Ca-Ag-Ga compound Ca$_{3}$AgGa$_{2}$ in Cmmm | r²SCAN | C11: 81.8 GPa | C12: 9.0 GPa | C13: 34.8 GPa | C22: 83.5 GPa | C23: 32.8 GPa | C33: 57.8 GPa
La-Y-Sn compound La$_{3}$YSn$_{2}$ in Ibam | r²SCAN | C44: 23.7 GPa | C55: 16.8 GPa | C66: 24.1 GPa
C$_{10}$H$_{14}$N$_{2}$O$_{4}$S in P$\bar{1}$ | r2SCAN+rVV10 | C11: 12.4 GPa | C12: 10.7 GPa | C13: 7.8 GPa | C22: 22.1 GPa | C23: 8.5 GPa | C33: 19.3 GPa
hafnium titanium palladium arsenide HfTi$_{2}$Pd$_{4}$As$_{4}$ in Pm | r²SCAN | C44: 55.8 GPa | C55: 54.3 GPa | C66: 68.5 GPa | C15: 1.8 GPa | C25: -0.5 GPa | C35: 5.1 GPa